Computed values

The iron-silicon pair (Fe$_{Ga}$–Si$_{Ga}$) in beta-Ga$_2$O$_3$ was studied in HSE06, where its ε(+1/+2) − E$_v$ equals 0.39 eV, its E$_c$ − ε(+1/+2) equals 3.79 eV, its ε(0/+1) − E$_v$ equals 3.36 eV and its E$_c$ − ε(0/+1) equals 0.82 eV.

Within r²SCAN with HSE06 band edges, Cl on S's site in NaBS2 (R-3c) (site 18e at 0.24 0 0.25) (remark: further charges may be stable) is found to have an ε(0/+1) − E$_v$ of 2.29 eV and an E$_c$ − ε(0/+1) of 1.21 eV.

Copper-site thulium in CuGaTeS (Cc, monoclinic) was studied in r²SCAN with HSE06 band edges (remark: further charges may be stable; 4f levels left out), where its ε(0/+2) − E$_v$ equals 0.86 eV and its E$_c$ − ε(0/+2) equals 0.76 eV.

The vacancy-fluorine pair (Va$_{Si}$–F$_{i}$) in zinc-blende SiGe (ordered alloy) was studied in r2SCAN (remark: v_Si–F_i(-1) can rearrange into a lower defect; v_Si–F_i(-2) can rearrange into a lower defect), where its ε(-2/-1) − E$_v$ equals 0.82 eV.

F on O's site in In6WO12 (R-3) (site 18f at 0.02 0.18 0.88) was studied in r²SCAN with HSE06 band edges (remark: further charges may be stable), where its ε(0/+1) − E$_v$ equals 3.49 eV and its E$_c$ − ε(0/+1) equals 0.21 eV.

Within r²SCAN+rVV10 with HSE06 band edges, bismuth-site nickel in tetradymite Bi$_2$Te$_2$S is found to have an ε(0/+1) − E$_v$ of 0.01 eV, an E$_c$ − ε(0/+1) of 0.77 eV, an ε(-1/0) − E$_v$ of 0.23 eV and an E$_c$ − ε(-1/0) of 0.55 eV.

Magnesium-site chromium in Ba$_2$MgB$_6$O$_{12}$ (R$\bar{3}$, rhombohedral) was studied in r²SCAN with HSE06 band edges (remark: further charges may be stable), where its ε(+1/+2) − E$_v$ equals 0.92 eV, its E$_c$ − ε(+1/+2) equals 6.27 eV, its ε(0/+1) − E$_v$ equals 4.82 eV, its E$_c$ − ε(0/+1) equals 2.38 eV, its ε(-2/0) − E$_v$ equals 6.47 eV and its E$_c$ − ε(-2/0) equals 0.73 eV.

A hydrogen interstitial in Li$_3$BN$_2$ (P2$_1$/c, monoclinic) was studied in r²SCAN with HSE06 band edges, where its ε(-1/+1) − E$_v$ equals 2.69 eV and its E$_c$ − ε(-1/+1) equals 2.02 eV.

Co on Ta's site in Ba2InTaO6 (Fm-3m) was studied in r²SCAN with HSE06 band edges, where its ε(+1/+3) − E$_v$ equals 0.66 eV, its E$_c$ − ε(+1/+3) equals 5.22 eV, its ε(0/+1) − E$_v$ equals 0.97 eV, its E$_c$ − ε(0/+1) equals 4.91 eV, its ε(-1/0) − E$_v$ equals 1.60 eV and its E$_c$ − ε(-1/0) equals 4.28 eV.

Sulfur-site nitrogen in cubic Na$_2$S was studied in HSE06, where its ε(+1/+2) − E$_v$ equals 0.76 eV, its E$_c$ − ε(+1/+2) equals 2.77 eV, its ε(0/+1) − E$_v$ equals 1.24 eV, its E$_c$ − ε(0/+1) equals 2.29 eV, its ε(-1/0) − E$_v$ equals 2.76 eV and its E$_c$ − ε(-1/0) equals 0.76 eV.

The sulfur-zirconium pair (S$_{O}$–Zr$_{Si}$) in quartz (SiO$_2$) (P3$_2$21, trigonal) was studied in HSE06 (remark: the host may rearrange around S_O–Zr_Si(+2)), where its ε(+1/+2) − E$_v$ equals 1.45 eV and its E$_c$ − ε(+1/+2) equals 6.33 eV.

F on O's site in Cd2(SO4)(OH)2 (C2/c) (site 8f at 0.18 0.13 0.8) was studied in r²SCAN with HSE06 band edges, where its ε(-1/+1) − E$_v$ equals 3.76 eV and its E$_c$ − ε(-1/+1) equals 0.81 eV.